crystal & symmetry & system & method & remark & result \\
\hline
LuScCl4Br2 & C2, No. 5 & - & PET-MAD-S 1.6+D3(BJ) (machine-learned potential) & - & shear modulus (VRH average) 8.09 GPa; Young's modulus (Voigt–Reuss–Hill average) 20.66 GPa; maximum zone-centre vibrational frequency of the computational cell 304.3 cm-1; mixing energy relative to ScCl2Br and LuCl2Br in the C2/m structure -3.274 meV atom⁻¹; Poisson's ratio (Hill) 0.276 \\
CuB2SnO6 & P-1, No. 2 & neutral B vacancy, 30-atom cell, chemical potentials of the pure elements & SevenNet-l3i5 (machine-learned potential) & - & formation energy 9.05 eV \\
CuCoS2 & R-3m, No. 166 & (11-20) surface plane, slab thickness = 14.9 Å & HISS & - & theoretical minimum direct band gap 1.874 eV \\
InSiS3 & C2/m, No. 12 & 2D slab, 2L & r2SCAN+rVV10 & - & conduction-band effective mass 0.50 mₑ \\
SrCuSb & P6_3/mmc, No. 194 & (11-20) surface plane, slab thickness = 6.7 Å & DFT-r2SCAN & - & electron affinity (EA) 3.30 eV \\
FrLiHgSe2 & I-4m2, No. 119 & (1 0 0) surface plane, slab thickness = 6.6 Å & DFT-HSE06 & - & E_vac − E_VBM 4.90 eV \\
cubic SrTiO3 & Pm-3m & Zn substituting for Ti, 1 in 8 & DFT-r2SCAN & - & unit cell dimension a 3.914 Å; average of the 6 shortest interatomic distances from the doping site 2.011 Å; volume change per atom 0.514 % \\
Sc5Pt4Sn & P4/mmm, No. 123 & Ti incorporated on the Sc sublattice (site 3 of 3), 1 of 20 replaced & OFR2 & - & density of states N(E) averaged over approximately E_F ± 0.4 eV 0.688 states/eV per atom \\
SrCrMn2F8 & Cmmm, No. 65 & (1 0 0) surface plane, slab thickness = 3.5 Å & AM05 & not the ground state; doubtful: it includes the strain energy of another functional's geometry & surface formation energy 0.48 J m-2 \\
Ta2WMoO11 & R3m, No. 160 & - & HISS & doubtful & harmonic average of the effective mass of holes over crystal directions 1.970 mₑ \\
Cu2GeSeTe2 & Imm2, No. 44 & (1 0 0) surface plane, slab thickness = 8.5 Å & DFT-HSE06 & doubtful & density of states N(E) averaged over approximately E_F ± 0.2 eV 0.093 states/eV per atom \\
ZnGa2O4 & Imma, No. 74 & Mg incorporated on the Zn sublattice, 1 of 4 replaced & DFT-PBEsol & - & energy of substitution -2.95 eV \\
AgZnInSe3 & Cm, No. 8 & (0 1 0) surface plane, slab thickness = 8.3 Å & DFT-HSE06 & - & E_vac − E_VBM 6.16 eV \\
Hf10In3Sb3 & P-62m, No. 189 & Sn incorporated on the In sublattice, 1 of 6 replaced & DFT-r2SCAN & - & density of states N(E) averaged over approximately E_F ± 0.4 eV 0.583 states/eV per atom \\
Sc3Cu2Al & P4/mmm, No. 123 & (1 0 1) surface plane, slab thickness = 6.1 Å & DFT-HSE06 & - & theoretical electronic band gap 0.00 eV \\
Mg3Y2Sc & P4/mmm, No. 123 & (1 1 0) surface plane, slab thickness = 7.8 Å & DFT-PBEsol & - & density of states N(E) averaged over approximately E_F ± 0.2 eV 1.351 states/eV per atom \\
KLaSSe & R3m, No. 160 & - & DFT-r2SCAN & - & atomic volume 30.8 Å3/atom \\
CdZnO2 & Pna2_1, No. 33 & (0 1 0) surface plane, slab thickness = 10.3 Å & DFT-r2SCAN & - & theoretical minimum direct band gap 1.022 eV \\
Gd2Ge2O7 & C2/m & N substituting for O (site 3 of 3), 1 in 21 & SevenNet-l3i5 (machine-learned potential) & - & energy of substitution 5.06 eV \\
InPd4Sb3 & Imm2, No. 44 & (0 1 0) surface plane, slab thickness = 11.2 Å & r2SCAN+SOC & - & density of states N(E) averaged over approximately E_F ± 0.2 eV 0.606 states/eV per atom \\
CoB & Pnma, No. 62 & (1 1 0) surface plane, slab thickness = 3.9 Å & MVS & doubtful & work function φ 5.10 eV \\
Sc4Cu2ZnAl & R-3m & (11-20) surface, 9.3 Å film & DFT-PBEsol & - & density of states N(E) averaged over approximately E_F ± 0.2 eV 1.037 states/eV per atom \\
Mg3Zn4O7 & Imm2 & neutral Zn vacancy (site 2 of 2), 28-atom cell & RS-DDH & - & theoretical widest gap in the density of states around E_F 1.851 eV; total spin magnetic moment of the cell 2 μ_B; maximum site-projected spin moment 0.458 μ_B \\
ScGa & Cmcm, No. 63 & - & DFT-HSE06 & - & density of states N(E) averaged over approximately E_F ± 0.2 eV 0.631 states/eV per atom; mean carrier speed at the Fermi energy 3.792 10⁵ m/s \\